Calculated properties

LC-ωPBE-D3(BJ)/SMD//B3LYP-D4 predicts that the aqueous cleavage of the Si-F bond of Si(OH)3-F by water (helped by NH4⁺) (extra explicit waters: 3, etchant: 1 M, mechanism: associative) (remark: this method missed its lab check) has a largest free energy barrier at 25 °C measured from the reactants or any preceding minimum of 73.8 kJ mol⁻¹ and a log10 of the Eyring rate constant per bond (s⁻¹) at 25 °C and 1 M etchant of -0.1.
HSE06 predicts that Mo on S's site in free-standing monolayer 2H-WS2 (remark: such sites, shapes and spins missed their lab check) has a net spin polarization N_↑ − N_↓ in the +1 charge state of 1 Bohr magnetons, a shortest Mo–S bond length, charge state +1 of 2.56 Å, a net atomic charge of Mo from Bader analysis, charge state +1 of 0.63 e, a net spin polarization N_↑ − N_↓ in the 0 charge state of 2 Bohr magnetons, a shortest Mo–W bond length, charge state 0 of 2.67 Å and a net atomic charge of Mo from Bader analysis, charge state 0 of 0.54 e.